Crystal & Symmetry & Theory & a [Å] & Unit-cell edge length c [Å] \\
\hline
tetragonal C1 Si3 & P$\bar{4}$m2 & PBEsol & 3.417 & 5.008 \\